Calculated properties

- ThGeO4 [P-43m, no. 215]: r²SCAN static dielectric constant κ 24.6